Computed values

| Compound | Symmetry | Case | Method | Remark | Volume [Å³/atom] |
|---|---|---|---|---|---|
| rhombohedral NaSbSe₂ | No. 160 | - | rSCAN | - | 26.3 |
| rhombohedral ordered Ga₀.₂In₀.₈As₀.₆P₀.₄ | No. 160 | at a pressure of 2 GPa | DFT-r2SCAN | - | 25.5 |
| orthorhombic ordered Sn₀.₂₅Si₀.₇₅ | No. 59 | - | DFT-HSE06 | - | 23.3 |
| CaLaZn | Cm | - | HISS+SOC | - | 31.9 |
| tetragonal Ga₂AlCo₂Ir | No. 107 | - | DFT-HSE06 | doubtful | 12.7 |
| tetragonal Ga₂InP₃ | No. 119 | (001)-plane biaxial strain: -3% | GFN1-xTB (tight binding) | - | 22.7 |
| orthorhombic Al₂S₃ | No. 60 | - | DFT-HSE06 | - | 16.7 |
| MgZn3Se4 | P-43m | - | DFT-PBEsol | - | 23.3 |